First-principles data

beta-Si3N4 in P63/m, Ce on Si's site
functional: r2SCAN
net atomic charge of Ce from Bader analysis, defect charge state +1: 2.13 e
net atomic charge of Ce from Bader analysis, defect charge state 0: 2.12 e
net atomic charge of Ce from Bader analysis, defect charge state -1: 1.87 e
net atomic charge of Ce from Bader analysis, defect charge state -2: 1.59 e